DFT results

Calculations on the reaction Ru(tmm)(CO)3 → Ru(tmm)(CO)2* + CO (Ru(tmm)(CO)3 = tricarbonyl(trimethylenemethane)ruthenium) on clean a-HfO$_2$ surface (1.19 nm² cell) with rev-vdW-DF2//r²SCAN+rVV10 (remark: r2SCAN+rVV10 missed its lab check on barriers; one patch of a glass that a learned potential made) yield a transition-state energy relative to the separated reactants of 0.43 eV.

Calculations on the reaction MoCp2H2 → C10H11Mo* + H* (by C-H scission; MoCp2H2 = bis(cyclopentadienyl)dihydridomolybdenum) at a full inhibitor layer of butanethiol (bound by BuSH → C4H9S* + ½ H2; 6.1 per nm²) on clean tungsten (110) surface (1.48 nm² cell) with r²SCAN+rVV10 (remark: not checked against measurements; from a constrained structure, not a true saddle) yield a transition-state energy relative to the separated reactants of 5.57 eV and an activation energy E$_a$ referenced to the adsorbed state of 5.92 eV.

With optB88-vdW//r²SCAN+rVV10, we obtain for the reaction [C2H5S]* + Ru(tmm)(CO)3 → [C2H5S]Ru(tmm)(CO)2* + CO (Ru(tmm)(CO)3 = tricarbonyl(trimethylenemethane)ruthenium) at a full inhibitor layer of diethyl disulfide (bound by Et2S2 → 2 C2H5S*; 2.8 per nm²), less one molecule per cell, on bare TiN(100) surface (1.78 nm² cell) (remark: not checked against measurements; a higher saddle may lie on the way; from a constrained structure, not a true saddle) a transition-state energy relative to the separated reactants of 1.64 eV and an activation energy E$_a$ referenced to the adsorbed state of 2.55 eV.

Calculations on the reaction HfCp2Me2 → C12H15Hf* + H* (by C-H scission; HfCp2Me2 = bis(cyclopentadienyl)dimethylhafnium) at a full inhibitor layer of acetylacetone (enol) (bound by Hacac → C5H7O2* + ½ H2; 2.5 per nm²) on clean ruthenium (0001) surface (1.57 nm² cell) with optB88-vdW//r²SCAN+rVV10 (remark: not checked against measurements; the inhibitors move aside, over an unknown barrier) yield a transition-state energy relative to the separated reactants of 0.72 eV, an activation energy E$_a$ referenced to the adsorbed state of 1.82 eV, a ΔE$_{TS}$ = E$_{TS}$(with inhibitor) − E$_{TS}$(without inhibitor), best site on each surface of 1.68 eV and an adsorbed-product state energy with respect to the isolated reactants of 0.18 eV.

With optB88-vdW//r²SCAN+rVV10, we obtain for the reaction [C4H9S]* + Ru(tmm)(CO)3 → [C4H9S]Ru(tmm)(CO)2* + CO (Ru(tmm)(CO)3 = tricarbonyl(trimethylenemethane)ruthenium) at a full inhibitor layer of butanethiol (bound by BuSH → C4H9S* + H*; 0.7 per nm²) on dehydrated amorphous SiO$_2$ with 1.4 free OH groups per nm² and strained, exposed Si atoms (1.45 nm² cell) (remark: not checked against measurements; an unconfirmed saddle; one patch of a glass that a learned potential made; the slab has a lower form) a transition-state energy relative to the separated reactants of 0.90 eV.

With ωB97M-V//r²SCAN+rVV10, we obtain for the reaction N-H* + Ru(tmm)(CO)3 → N-Ru(CO)3(tmm·H)* (Ru(tmm)(CO)3 = tricarbonyl(trimethylenemethane)ruthenium) at a full inhibitor layer of pinacolborane (bound by HBpin + H* → BC6H12O2* + H2; 1.7 per nm²), less one molecule per cell, on amorphous Si$_3$N$_4$ with 4.3×10¹⁴ cm⁻² NH$_2$ and 4.3×10¹⁴ cm⁻² NH (1.16 nm² cell) (remark: not checked against measurements; its edge-sharing tetrahedra may be unusually reactive; one patch of a glass that a learned potential made; the slab has a lower form) a transition-state energy relative to the separated reactants of 0.51 eV, an activation energy E$_a$ referenced to the adsorbed state of 1.40 eV, a ΔE$_{TS}$ = E$_{TS}$(with inhibitor) − E$_{TS}$(without inhibitor), best site on each surface of -0.04 eV and an adsorbed-product state energy with respect to the isolated reactants of -0.23 eV.

Calculations on the reaction [C6H6N]* + TiBr4 → Br* + [C6H6N]TiBr3 at a full inhibitor layer of aniline (bound by aniline → C6H6N* + ½ H2; 5.4 per nm²) on clean copper (111) surface (1.48 nm² cell) with rev-vdW-DF2//r²SCAN+rVV10 (remark: not checked against measurements; a lower path may exist; from a constrained structure, not a true saddle) yield a transition-state energy relative to the separated reactants of 5.68 eV and an activation energy E$_a$ referenced to the adsorbed state of 6.07 eV.

With RPBE//r²SCAN+rVV10, we obtain for the reaction Ru(acac)2(CO)2 → Ru(acac)2(CO)* + CO* (Ru(acac)2(CO)2 = bis(acetylacetonato)dicarbonylruthenium) on bare Co(0001) (1.47 nm² cell) (remark: r2SCAN+rVV10 missed its lab check on barriers) a transition-state energy relative to the separated reactants of 2.87 eV.

With r²SCAN+rVV10, we obtain for the reaction CoCp2 → C10H9Co* + H* (by C-H scission; CoCp2 = bis(cyclopentadienyl)cobalt) on bare Mo(110) (1.12 nm² cell) (remark: this method missed its lab check on barriers; crowded by its periodic images) a transition-state energy relative to the separated reactants of -3.93 eV.

With ωB97M-V//r²SCAN+rVV10, we obtain for the reaction O-[C8H11O2Si]* + MoO2Cl2 → O-MoOCl2(O[C8H11O2Si])* at a full inhibitor layer of trimethoxy(phenyl)silane (bound by SiPh(OMe)3 + H* → SiC8H11O2* + CH4O; 1.8 per nm²) on amorphous Al2O3 with 7.2 OH per nm² (1.11 nm² cell) (remark: not checked against measurements; a higher saddle may lie on the way; an unconfirmed saddle; one patch of a glass that a learned potential made; the slab has a lower form) a transition-state energy relative to the separated reactants of -0.58 eV and an activation energy E$_a$ referenced to the adsorbed state of 0.30 eV.

With rev-vdW-DF2//r²SCAN+rVV10, we obtain for the reaction O-H* + Ru(tmm)(CO)3 → O-Ru(CO)3(tmm·H)* (Ru(tmm)(CO)3 = tricarbonyl(trimethylenemethane)ruthenium) at a full inhibitor layer of (dimethylamino)trimethylsilane (bound by SiMe3(NMe2) + H* → SiC3H9* + C2H7N; 2.3 per nm²) on hydroxylated rutile SnO$_2$(110), with 4.7 terminal OH and 4.7 bridging OH per nm² (1.29 nm² cell) (remark: not checked against measurements; from a constrained structure, not a true saddle; other bonds change too; sensitive to the slab's thickness) a transition-state energy relative to the separated reactants of 3.38 eV, an activation energy E$_a$ referenced to the adsorbed state of 3.72 eV and a ΔE$_{TS}$ = E$_{TS}$(with inhibitor) − E$_{TS}$(without inhibitor), best site on each surface of 2.65 eV.

Calculations on the reaction Ru(EtCp)2 → C14H17Ru* + H* (by C-H scission, and then H2O leaves to the gas; Ru(EtCp)2 = bis(ethylcyclopentadienyl)ruthenium) at a full inhibitor layer of butanethiol (bound by BuSH + OH* → C4H9S* + H2O; 4.1 per nm²), less one molecule per cell, on amorphous MoO$_3$ with 4.1 OH/nm² (model of the native oxide on Mo) (1.46 nm² cell) with optB88-vdW//r²SCAN+rVV10 (remark: not checked against measurements; one patch of a glass that a learned potential made) yield a transition-state energy relative to the separated reactants of 0.67 eV, an activation energy E$_a$ referenced to the adsorbed state of 2.05 eV, a ΔE$_{TS}$ = E$_{TS}$(with inhibitor) − E$_{TS}$(without inhibitor), best site on each surface of 0.79 eV, an adsorbed-product state energy with respect to the isolated reactants of -0.27 eV and a reaction energy including product desorption, relative to the separated reactants of 1.27 eV.